## tetragonal strontium iridium germanide (SrIrGe₃) (No. 107)
linear response in PBEsol results
total EPC strength: 0.38

## orthorhombic Sr-Au compound SrAu (No. 63)
linear response in PBEsol results
total EPC strength: 0.25